Simulation summary

At the DFT-r2SCAN level, the Te_Si-N_i complex in diamond cubic silicon (Fd-3m, #227) (charge +1, Cs symmetry, local vibrational mode: the 3rd highest of 3, mostly of atoms other than the defect's N) shows a harmonic vibrational frequency of 599 1/cm, an ω_harm (64-site cell, 1 k-point) of 602 1/cm, a harmonic vibrational frequency with the defect's ¹⁴N replaced by ¹⁵N of 598 1/cm and a harmonic wavenumber for ²⁸Si → ³⁰Si substitution at a site 1.76 Å from the N atom of the defect of 589 1/cm.
At the r²SCAN+rVV10 level, the band of the O-H stretch of hydrogen-bonded OH bonded to Hf and Si (one mode per cell) at the reacting site before the step O-HfCl3* + H2O → O-HfCl2(OH)* + HCl (earlier: HfCl4 binds at O-H and loses Cl as HCl) on hydroxylated α-cristobalite SiO2(101) (single silanols, 4.9 OH/nm²) (cell area 1.6 nm²) (remark: such values missed their lab check in r2SCAN+rVV10) shows a harmonic frequency of 3537 1/cm and a harmonic frequency of the deuterated isotopologue (D replacing H) of 2576 1/cm.